Simulation summary

| formula | theory | remark | result |
|---|---|---|---|
| Si-terminated Mo5Si3(110) with an adsorbed N atom | r2SCAN+rVV10//rev-vdW-DF2 | the same calculation in rev-vdW-DF2 missed its lab check | formation energy (reference species: NH3(g), H2(g)) -0.07 eV |
| surface reaction CH3C(O)N_ads → CH3CN_ads + O_ads on single-crystal Cu(111) | RPBE//rev-vdW-DF2 | not checked against measurements | ΔE of reaction with adsorbates at infinite separation 0.73 eV |